DFT results

SiO2/Si(110) interface, Si atom (bonded to 3 Si at 2.35 to 2.41 Å; 3.5 Å from the defect's centre; 8.4 Å into the Si from the interface) at a Si vacancy (charge -2; 6.7 Å into the Si from the interface) in a stack by HSE (remark: one small model of the interface) -> ground-state IAO charge of Si -0.11 e
SiO2 on the polar faces of 4H-SiC, Si atom (bonded to 4 O at 1.61 to 1.62 Å; 4.2 Å from the defect's centre; 5.1 Å into the amorphous SiO2 from the interface at the C face (000-1) of 4H-SiC) at interstitial H (charge +1; 3.8 Å into the amorphous SiO2 from the interface at the Si face (0001) of 4H-SiC) in a stack by HSE (remark: one small model of the interface; a bond of the stack has broken) -> ground-state IAO charge of Si 1.87 e